Computed values

When the (001) facet of molybdenum mercury boride (MoHgB) (Imma) is calculated with the study of adsorption in HSE06+D4 (starting from r2SCAN's structures), the energy change on oxygen adsorption using the HSE06 hybrid functional with Grimme's D4 dispersion is 1.72 eV.

We ran the study of adsorption in HSE06+D4 (starting from r2SCAN+rVV10's structures) on the (010) surface of In2AlAs3 (Pmn21) and found that its energy change on oxygen adsorption using the HSE06 hybrid functional with Grimme's D4 dispersion is 1.56 eV, its energy change on sulfur adsorption using the HSE06 hybrid functional with Grimme's D4 dispersion is -0.06 eV and its difference in adsorption energies ΔE_ads(O) − ΔE_ads(S) from D4-corrected HSE06 is 1.62 eV.